When a surface Hf atom (bonded to 6 O, and to O of the adsorbate; 1.1 Å below the adsorbate-free surface's top heavy atom) beside intact adsorbed H2O on hydroxylated monoclinic HfO2(001), with 7.6 bridging OH per nm² (coverage 0.95 per nm²) is calculated with r2SCAN on r2SCAN+rVV10 geometries, the atoms-in-molecules (AIM) charge on Hf in the ground state is 2.65 e and the final-state partial charge on Hf from Bader analysis, including the charge of the core hole is 2.80 e.